Calculated properties

We ran r²SCAN+U+rVV10 shifted to the HSE06 gap on RbPuTiBr₆ in Cc, No. 9 and found that its calculated E_onset − E_g is 0.00 eV, its direct absorption onset at α = 10 μm⁻¹ is 1.73 eV, its linear absorption coefficient (direct transitions, 589 nm) is 0.23 per μm and its ideal solar cell efficiency for a 0.5 μm thick absorber with direct absorption only is 11.0 %. When LaYAg₂Sb₄ in P4mm, No. 99 is calculated with r²SCAN+rVV10, the wavelength at the reflectance minimum is 600 nm and the reflectance R(λ_dip) is 45 %. When Ba2Al2Sn5 in P4/mmm is calculated with r²SCAN, the lightness in the CIE L*a*b* color space is 87, the a* value is 0.00, the CIE b* is 5 and the C* is 5. We ran r²SCAN on Cr₅Rh₆Zn in Immm, No. 71 and found that its electric field gradient V_zz at Zn is -1.00 ×10²¹ V/m², its zinc electric field gradient (EFG) asymmetry parameter is 0.80, its magnitude of the Zn quadrupole coupling constant is 2.96 MHz and its highest NQR transition frequency for Zn is 0.808 MHz. We ran r²SCAN on ZrAuZnSn in Pmmm and found that its magnitude of the Zn quadrupole coupling constant is 11.5 MHz, its highest NQR transition frequency for Zn is 3.29 MHz, its electric field gradient V_zz at Sn is 25.9 ×10²¹ V/m² and its tin electric field gradient (EFG) asymmetry parameter is 0.10. We ran r²SCAN+rVV10 on Cs2ScTe3 in Cmcm and found that its Sc 3d partial density of states at the Fermi level per eV per Sc atom is 0.12, its Te 5s partial density of states at the Fermi level per eV per Te atom is 0.004 and its Te 5p partial density of states at the Fermi level per eV per Te atom is 0.13. When Rb₂RuBr₆ in Fm-3m, No. 225 is calculated with r²SCAN+rVV10, the net magnetic moment μ is 0.22 Bohr magnetons per atom. When perovskite ScVO₃ is calculated with r²SCAN+U, the maximum local spin magnetic moment μ_spin within a sphere is 1.51 μ_B, the splitting between spin-up and spin-down bands averaged over the top 1 eV of filled states is 0.003 eV, the splitting between spin-up and spin-down bands averaged over the bottom 1 eV of empty states is 0.005 eV and the ΔE (lowest non-altermagnetic order minus lowest altermagnetic order) is 0.3 meV per magnetic atom. We ran r²SCAN on TaRhPt₂ in I4/mmm, No. 139 and found that its imaginary part of the interband dielectric function at 0.5 eV is 63, its imaginary part of the interband dielectric function at 0.75 eV is 37, its imaginary part of the interband dielectric function at 1 eV is 31, its imaginary part of the interband dielectric function at 1.25 eV is 32, its imaginary part of the interband dielectric function at 1.5 eV is 27 and its imaginary part of the interband dielectric function at 2 eV is 18. When Cu₂HgO₄ in I4₁/amd, No. 141 is calculated with r²SCAN, the density of states effective mass for electrons is 6.1 m_0, the conduction band effective density of states N_c at 300 K is 3.8e+20 per cm³, the spacing of the two lowest CBs is 0.00 eV, the valence-band hole effective mass is 2.2 m_0, the density of states effective mass of holes is 3.3 m_0 and the effective DOS N_v (T = 300 K) is 1.5e+20 per cm³. When RbLi2Sb in Pmmn is calculated with r²SCAN+rVV10, the m_e*[010] is 0.22 m_0, the c-axis electron effective mass is 0.29 m_0 and the m_e*[100] is 0.43 m_0. When C₁₅H₁₄F₃N₃O₃ in P-1, No. 2 is calculated with r²SCAN+rVV10 shifted to the HSE06 gap, the direct absorption onset at α = 1 μm⁻¹ is 3.79 eV, the calculated E_onset − E_g is 0.03 eV, the direct absorption onset at α = 10 μm⁻¹ is 4.87 eV, the linear absorption coefficient (direct transitions, 589 nm) is 0.00 per μm and the ideal solar cell efficiency for a 0.5 μm thick absorber with direct absorption only is 0.2 %. We ran r²SCAN on Au₈Zn₂Sb in C2/m, No. 12 and found that its Au 5d partial density of states at the Fermi level per eV per Au atom is 0.070, its Zn 3d partial density of states at the Fermi level per eV per Zn atom is 0.005, its Sb 5s partial density of states at the Fermi level per eV per Sb atom is 0.049 and its Sb 5p partial density of states at the Fermi level per eV per Sb atom is 0.55. We ran r²SCAN+rVV10 on Y6CTe2 in P21/c and found that its μ_0M is 0.072 T and its spin polarisation at the Fermi level is -6 %. We ran r²SCAN on Nb₁₃Ru₃ in Amm2, No. 38 and found that its imaginary part of the interband dielectric function at 3 eV is 19 and its imaginary part of the interband dielectric function at 5 eV is 16. We ran r²SCAN on Pd₂P in Fm-3m, No. 225 and found that its unscreened free-carrier plasma energy ħω_p is 6.79 eV, its lowest plasmon excitation energy is 19.14 eV, its Q_LSP (−ε′/ε″) at 633 nm is 0.90, its absorptance averaged over the solar spectrum in the opaque limit is 34 %, its fraction of daylight transmitted by a 10-nm-thick film is 52 % and its average interband contribution to Im(ε) in the 800–2500 nm range is 18. When BaAg6Si2 in P4/mmm is calculated with r²SCAN, the rigidity modulus is 31.9 GPa, the E is 84.5 GPa, the Poisson ratio (ν) is 0.33, the theoretical density is 7.82 g/cm³, the hydrostatic bulk modulus is 80.3 GPa and the universal anisotropy factor A_U is 1.2. We ran r²SCAN on Y₂RhZn₃ in Cm, No. 8 and found that its formation energy is -0.56 eV/atom. We ran r²SCAN+U on FeIn2SnO6 in P1 and found that its 3d orbital population per Fe atom (occupied states) is 6.2, its occupied Fe 3d band center relative to the valence band maximum is -3.31 eV, its 5s orbital population per In atom (occupied states) is 0.6, its occupied In 5s band center relative to the valence band maximum is -6.45 eV, its 5p orbital population per In atom (occupied states) is 0.7 and its occupied In 5p band center relative to the valence band maximum is -4.77 eV. We ran r²SCAN+U+rVV10 on TlCo2SbCl8 in C2/m and found that its formation energy is -0.97 eV/atom. When Li₂Rh₂GeO₆ in C2/m, No. 12 is calculated with r²SCAN shifted to the HSE06 gap, the refractive index at 589 nm normal to the ab plane is 2.02, the index of refraction along b at a wavelength of 589 nm is 2.31 and the n (E ∥ a, λ = 589 nm) is 2.36. When V₁₆SiC₄ in C2/m, No. 12 is calculated with r²SCAN, the 3d orbital population per V atom (occupied states) is 3.9, the E_F-referenced center of mass of the occupied V 3d partial DOS is -1.86 eV, the 3p orbital population per Si atom (occupied states) is 3.1, the E_F-referenced center of mass of the occupied Si 3p partial DOS is -3.85 eV, the 2p orbital population per C atom (occupied states) is 3.5 and the E_F-referenced center of mass of the occupied C 2p partial DOS is -4.43 eV. We ran r²SCAN on Li₄MgN₃H₃ in Imm2, No. 44 and found that its average QTAIM atomic volume of Li is 3.1 Å3, its average QTAIM atomic volume of Mg is 5.4 Å3, its average QTAIM atomic volume of N is 20.7 Å3 and its average QTAIM atomic volume of H is 3.8 Å3. We ran r²SCAN on Ca₂Ir₃PtSn₄ in P-4m2, No. 115 and found that its average QTAIM atomic volume of Ca is 14.3 Å3, its average QTAIM atomic volume of Ir is 27.2 Å3, its average QTAIM atomic volume of Pt is 24.5 Å3 and its average QTAIM atomic volume of Sn is 20.0 Å3. When Mg₁₄MnCrO₁₆ in Pmmm, No. 47 is calculated with r²SCAN+U, the m_e*[100] is 0.65 m_0, the m_e*[010] is 0.95 m_0 and the c-axis electron effective mass is 0.99 m_0. We ran r²SCAN on Y2Pt3AlSi4 in P-4m2 and found that its lightness in the CIE L*a*b* color space is 73, its a* value is 1, its CIE b* is 1 and its C* is 1. We ran r²SCAN+rVV10 on AgPd₂Te₄ in P2/m, No. 10 and found that its 5p orbital population per Te atom (occupied states) is 4.2 and its E_F-referenced center of mass of the occupied Te 5p partial DOS is -3.44 eV. When VNiAs in Pnma, No. 62 is calculated with r²SCAN, the 4p orbital population per As atom (occupied states) is 3.9 and the E_F-referenced center of mass of the occupied As 4p partial DOS is -5.16 eV. We ran r²SCAN shifted to the HSE06 gap on Zr₂O(AsO₄)₂ in C2/m, No. 12 and found that its refractive index (589 nm, 12° from c) is 1.81, its index of refraction along b at a wavelength of 589 nm is 1.84 and its refractive index at 589 nm for light polarized at 30° to a is 1.84. We ran r²SCAN on kyanite-type Al₂GeO₅ and found that its C44 is 110 GPa, its C55 is 154 GPa, its C66 is 80.4 GPa, its C14 is 14.9 GPa, its C15 is -20.7 GPa and its C16 is -8.5 GPa. We ran r²SCAN on ZrNb₂Si in Cmcm, No. 63 and found that its unscreened free-carrier plasma energy ħω_p is 3.23 eV, its minimum Drude plasma frequency over polarization directions is 2.74 eV, its lowest plasmon excitation energy is 18.44 eV, its absorptance averaged over the solar spectrum in the opaque limit is 43 %, its fraction of daylight transmitted by a 10-nm-thick film is 21 % and its hyperbolic spectral bandwidth Δ(ħω) is 0.00 eV. We ran r²SCAN on PdIrVO6 in P-31c and found that its mean atomic volume is 10.2 Å3/atom.